{"formula": "Sc₇Ta₈N₁₆", "sg": "R3̄m, rhombohedral", "xc": "DFT-r2SCAN", "density [g/cm³]": 9.96, "energy above competing phases [meV/atom]": 59, "cohesive energy [eV/atom]": 7.18, "states at Fermi level [per eV per atom]": 0.16}
{"formula": "PdAsS", "sg": "P2₁3, cubic", "xc": "DFT-r2SCAN", "energy of formation [eV per atom]": -0.41}
{"formula": "Be₁₁SnSe₁₂", "sg": "P3̄1m, trigonal", "xc": "DFT-HSE06", "volume [Å³ per atom]": 16.1}
{"formula": "Yb₂TaN₃", "sg": "C2/c, monoclinic", "xc": "DFT-r2SCAN", "bulk modulus [GPa]": 101}
{"formula": "Ta19Nb4Pb2", "sg": "P4/mmm", "xc": "DFT-r2SCAN", "volume [Å³ per atom]": 19.0}
{"formula": "CsThSbTe", "sg": "R3m, rhombohedral", "xc": "r2SCAN+rVV10", "net moment [μB per atom]": 0.00}
{"formula": "LaSCl", "sg": "P21/c", "case": "(11-1) surface", "xc": "r2SCAN+rVV10", "remark": "perhaps lowered by a distortion", "surface energy [J/m²]": 0.51}
{"formula": "AgCu₂NbTe₄", "sg": "P4̄2m, tetragonal", "xc": "DFT-HSE06", "calculated band gap [eV]": 1.50}
{"formula": "SbP9", "sg": "P21/m", "xc": "r2SCAN+rVV10", "volume [Å³ per atom]": 23.0}
{"formula": "Ni₂₇MnO₂₈", "sg": "C2/m, monoclinic", "xc": "r2SCAN+U", "bulk modulus [GPa]": 210}
{"formula": "(111̄) CsZn₄Ga₅Se₁₂ surface", "sg": "P1, triclinic", "xc": "r2SCAN+rVV10", "surface energy [J/m²]": 0.54}
{"formula": "Er6Pd2Pt", "sg": "P-62m", "case": "(0001) surface", "xc": "r2SCAN+rVV10", "surface energy [J/m²]": 1.26}
{"formula": "Bi4Se3S3", "sg": "Pmc21", "xc": "r2SCAN+rVV10", "density [g/cm³]": 7.30, "energy above competing phases [meV/atom]": 11, "cohesive energy [eV/atom]": 3.19}
{"formula": "(321) PtBe surface", "sg": "P2₁3, cubic", "xc": "DFT-r2SCAN", "surface energy [J/m²]": 1.92}
{"formula": "TbMoSi", "sg": "P4/nmm, tetragonal", "xc": "DFT-r2SCAN", "remark": "4f moments left out; the magnetic order is undecided", "largest atomic moment [μB]": 0.13, "magnetisation [T]": 0.08, "size of the spin polarisation at Fermi level [%]": 44}
{"formula": "(101) Cs₁₅LiPd₈I₁₆Cl₃₂ surface", "sg": "Cm, monoclinic", "xc": "DFT-r2SCAN", "surface energy [J/m²]": 0.12}
{"formula": "LiZnTaO4", "sg": "Imma", "xc": "DFT-r2SCAN", "density [g/cm³]": 6.86, "energy above competing phases [meV/atom]": 88, "cohesive energy [eV/atom]": 5.68}
{"formula": "SrIrO₃", "sg": "Pnma, orthorhombic", "case": "no spin", "xc": "DFT-r2SCAN", "density [g/cm³]": 8.01, "cohesive energy [eV/atom]": 5.28, "states at Fermi level [per eV per atom]": 0.465}
{"formula": "Mg₂Ni₃O₈", "sg": "C2/m, monoclinic", "xc": "r2SCAN+U", "volume [Å³ per atom]": 9.6}
{"formula": "Au3Sc2GaO6", "sg": "C2/m", "xc": "DFT-r2SCAN", "calculated least direct gap [eV]": 1.86}
{"formula": "MgZnP4", "sg": "P21/c", "xc": "DFT-HSE06", "calculated band gap [eV]": 1.58}
{"formula": "Ti2CoAl3", "sg": "P4/mmm", "case": "(103) surface", "xc": "DFT-r2SCAN", "work function [eV]": 4.51}
{"formula": "Ag₂CuTaTe₄", "sg": "P4̄2m, tetragonal", "case": "H interstitial (Hᵢ)", "xc": "the study of a defect (r2SCAN, against HSE06's band edges)", "defect's formation energy in mid-gap, under the growth that favours it [eV]": 1.84}
{"formula": "ordered Ba₀.₅Ca₀.₅Sn", "sg": "Pmn2₁, orthorhombic", "xc": "DFT-r2SCAN", "net moment [μB per atom]": 0.00}
{"formula": "Zr₃Tl₂C₂", "sg": "P6₃/mmc, hexagonal", "xc": "DFT-PBEsol", "energy of formation [eV per atom]": -0.66}
{"formula": "(010) o-MgB₁₂C₂ surface", "xc": "DFT-r2SCAN", "surface energy [J/m²]": 2.81}
{"formula": "ordered PtGa₀.₅Al₀.₅", "sg": "P2₁, monoclinic", "xc": "r2SCAN+rVV10", "bulk modulus [GPa]": 207}
{"formula": "V₄AlC₃ MAX phase", "xc": "DFT-r2SCAN", "density [g/cm³]": 5.33, "energy above competing phases [meV/atom]": 13, "cohesive energy [eV/atom]": 6.24, "states at Fermi level [per eV per atom]": 0.39, "expt.": "density = 5.16 g/cm³ (theoretical density from lattice parameters)"}
{"formula": "Fe2Si", "sg": "P-3m1", "xc": "DFT-r2SCAN", "volume [Å³ per atom]": 10.6}
{"formula": "SrTa₂N₄", "sg": "Cmcm, orthorhombic", "xc": "r2SCAN+rVV10", "energy of formation [eV per atom]": -1.38}
{"formula": "Hf₃Pt₂CuInSn₂", "sg": "Imm2, orthorhombic", "xc": "DFT-r2SCAN", "energy of formation [eV per atom]": -0.79}
{"formula": "FeGa₄", "sg": "Im3̄m, cubic", "xc": "DFT-r2SCAN", "energy of formation [eV per atom]": -0.08}